Calculated properties

Crystal & Symmetry & System & Theory & Remark & Highest optical phonon frequency at Γ [cm^-1] \\
\hline
HfZr2 & P6/mmm & -1% biaxial strain in the (0001) plane & DFT (PBEsol) & without LO-TO splitting & 172 \\